Computed values

hexagonal Ti6ZnTe2 (P-62m) by v2-sregTM => electronic density of states near the Fermi level (within about 0.2 eV) 0.758 states/eV per atom